With DFT (PBEsol), we obtain for Cu₃Sb (No. 194) a calculated band gap of 0.00 eV.